ordered In2Se2.5S0.5 (Cm) was studied in optB88-vdW (remark: doubtful: it includes the strain energy of another functional's geometry), where its energy of mixing from In2S3 and In2Se3 in the Cm structure equals 5.547 meV/atom.